amorphous indium-gallium oxide (1:1 In:Ga), O atom (neighbours In at 2.07 Å (which has 5 O), In at 2.07 Å (6 O), In at 2.08 Å (6 O)), undefected host, quenched structure no. 2 | r2SCAN ΔSCF (remark: not checked against measurements; a learned potential made the glass) | core-level O 1s binding-energy shift (relative to its element's mean in the defect-free film) -0.52 eV
monoclinic gallia, complex of In substituting for Ga and the Ga self-interstitial, charge +1, on the Ga site with 6 O at 1.94 to 2.07 Å, atom: O with 3 Ga at 1.86 to 2.04 Å and 1 In at 2.20 Å, 2.0 Å from the defect | HSE06 ΔSCF on r2SCAN geometries (remark: such values missed their lab check) | core-level O 1s binding-energy shift (relative to the same site in the perfect crystal) 0.13 eV | core-level O 1s binding-energy shift (relative to the mean over O's sites in the perfect crystal) 0.23 eV
O/TiN(111) (1 ML in bulk-continuation N sites, 1/3 of the O present as OH), O atom (bonded to O, and to Ti of the surface; one of 2 alike) of intact adsorbed O2, 1.08 nm⁻² coverage | PBEsol ΔSCF on r2SCAN+rVV10 geometries (remark: not checked against measurements; an idealized termination; at best metastable, as a reacted form is lower; a bond of the surface opens) | core-level O 1s binding-energy shift (relative to O bonded to 2 H in gaseous H2O, after adding the adsorbate-free surface's work function) -4.87 eV
low-density a-InGaZnO4 model with ρ = 5.24 g·cm⁻³, O atom (neighbours Ga at 1.86 Å (which has 4 O), Zn at 1.94 Å (4 O), In at 2.21 Å (6 O)), undefected host, quenched structure no. 5 | LAK ΔSCF on r2SCAN geometries (remark: not checked against measurements; a learned potential made the glass) | core-level O 1s binding-energy shift (relative to its element's mean in the defect-free film) -0.06 eV
SiO2-covered Si(001) (model #3), O atom (bonded to 2 Si at 1.61 to 1.62 Å with an angle of 139°; 3.8 Å from the defect's centre; 3.0 Å into the amorphous SiO2 from the interface) at a Si dangling bond (backed by three Si, a centre of the Pb family) with added Cl (charge 0; 0.2 Å into the Si from the interface) in a stack | HSE06 ΔSCF (remark: atoms' shifts narrowly missed their lab check; one small model of the interface) | core-level O 1s binding-energy shift (relative to the same atom without the defect) -0.12 eV
a-La2O3/a-SiO2 stack, O atom (bonded to 5 La at 2.35 to 2.96 Å; 4.4 Å into the amorphous La2O3 from the interface) in a stack | HSE06 ΔSCF (remark: atoms' shifts narrowly missed their lab check; one small model of the interface) | core-level O 1s binding-energy shift (relative to the mean line inside the amorphous La2O3) 0.18 eV
baddeleyite-type hafnium dioxide, H interstitial, charge -1, atom: O with 4 Hf at 2.09 to 2.30 Å, 2.2 Å from the defect | r2SCAN ΔSCF (remark: such values missed their lab check) | core-level O 1s binding-energy shift (relative to the same site in the perfect crystal) -0.56 eV | core-level O 1s binding-energy shift (relative to the mean over O's sites in the perfect crystal) -0.31 eV | initial-state part of the O 1s shift (relative to the same site in the perfect crystal) -0.52 eV | final-state (screening) part of the O 1s shift (relative to the same site in the perfect crystal) -0.04 eV
amorphous In-Ga-Zn oxide (In:Ga:Zn = 2:1:2), O atom (of a hydroxyl; neighbours Zn at 2.03 Å (which has 5 O), In at 2.10 Å (5 O), Zn at 2.32 Å (6 O); H at 0.990 Å; 0.99 Å from the defect) at an O vacancy holding two H (charge +2; as one H on metal and a hydroxyl; the missing O was bonded to 3 In and 1 Ga; nearest metals Ga at 1.8 Å, In at 2.3 Å, In at 2.5 Å, In at 2.5 Å and Ga at 3.6 Å) | LAK ΔSCF on r2SCAN geometries (remark: a learned potential made the glass; without the cell's charged background, about 0.2 eV higher per unit of positive charge) | core-level O 1s binding-energy shift (relative to its element's mean in the defect-free film) 1.56 eV